Simulation summary

crystal	space group	system	theory	result
pyrochlore Y2Hf2O7	Fd-3m	-2% biaxial strain in the (001) plane	MACE-MPA-0+D3(BJ) (machine-learned potential)	strain energy Es 12.78 meV per atom; average of the two in-plane principal stresses (tension taken as positive) -8.079 GPa
Mg₄S₃Te	Pm, #6	+1.5% [010] uniaxial strain	PBEsol	strain energy Es 0.742 meV per atom; uniaxial stress (tension positive) 0.634 GPa